Computed values

Compound; Method; Bond length r(Ir–Cl) (reactant 1, reacting bond) [Å]; Mayer bond order in reactant 1 of the Ir–Cl bond involved in the reaction; Hirshfeld charge of Ir in the first reactant [e]; Length of the reacting H–Si bond in the second reactant [Å]; BO_Mayer(H–Si) of the reacting bond in reactant 2
homogeneous gas-phase silylation step IrCl(CO)3 + SiHCl3 → Ir(SiCl3)(CO)3 + HCl; ωB97X-D3(BJ); 2.33; 0.75; 0.00; 1.47; 0.94